Calculated properties

r²SCAN+U gives K<sub>2</sub>MgFeF<sub>6</sub> in Immm, orthorhombic a formation energy from the elements of -3.19 eV atom⁻¹. r²SCAN predicts that YOI in P4/nmm has a conduction-band density of states effective mass of 5.75 m0, an electron effective mass in the lightest direction of 1.11 m0, a heaviest principal electron mass of 2.32 m0, an interband spacing to the next-higher band at the electron band edge of 0.01 eV, a DOS effective mass m<sub>d</sub>* for holes of 3.60 m0 and a minimum eigenvalue of the hole effective-mass tensor of 0.52 m0. r²SCAN+rVV10 gives SrAg2Sn2 in I4/mmm a net magnetization of 0.00 μB/atom. r²SCAN, for the best-conducting or the mean polarisation gives Na<sub>2</sub>AuIn in F-43m, cubic an energy of the lowest-lying plasmon mode for the most conducting or the mean polarization of 2.42 eV. r²SCAN gives NbRuAs in P6<sub>3</sub>mc, hexagonal a theoretical density of 9.17 g/cm^3, a formation energy with respect to competing phases of 195 meV atom⁻¹, an E<sub>coh</sub> of 5.61 eV atom⁻¹ and a DOS at E<sub>F</sub> of 0.12 per eV per atom. a learned potential, harmonic, on a structure that the potential relaxed and DFT didn't gives CsVWO<sub>6</sub> in P1, triclinic a wavenumber of the lowest-lying q = 0 optical phonon computed with an ML potential (negative for an unstable mode) of 40 cm^-1, a ML-potential frequency of the top Gamma-point phonon excluding the LO shift of 985 cm^-1, a lowest phonon frequency at cell-doubling wavevectors from a machine-learning potential (negative if imaginary) of 33 cm^-1, a largest imaginary phonon frequency from a machine-learning potential (given as negative, 0 if none) of 0 cm^-1, a maximum phonon frequency (machine-learning potential) of 990 cm^-1 and an average vibrational frequency calculated with a machine-learned force field of 374 cm^-1. r²SCAN predicts that CsNbMoO<sub>6</sub> in P4<sub>1</sub>, tetragonal has a low-frequency dielectric constant of 115.3. r²SCAN predicts that Sc<sub>4</sub>CI<sub>5</sub> in C2/m, monoclinic has an average interband ε<sub>2</sub> from 800 to 2500 nm of 4.0, a ⟨σ<sub>abs</sub>⟩/V over the 700–1350 nm band for a small sphere in H₂O of 7.7 μm² per μm³ and a ⟨σ<sub>abs</sub>⟩/V over the 400–700 nm band for a small sphere in H₂O of 8.9 μm² per μm³. r²SCAN gives CaMg2Cu2 in P4/mmm a formation energy from the elements of -0.05 eV atom⁻¹. linear response in PBEsol predicts that Lu<sub>4</sub>RuOs in Cmmm, orthorhombic has an electron-phonon coupling constant λ of 0.13. r²SCAN gives Zn<sub>2</sub>SnGeO<sub>6</sub> in R3, rhombohedral a theoretical energy band gap of 2.58 eV. r²SCAN predicts that B19 MoPt has a theoretical density of 15.98 g/cm^3, a formation energy with respect to competing phases of -58 meV atom⁻¹, an E<sub>coh</sub> of 6.00 eV atom⁻¹ and a DOS at E<sub>F</sub> of 0.69 per eV per atom. Measurements on MoPt (phase not stated) find a density of 15.7 g/cm³ (approximate).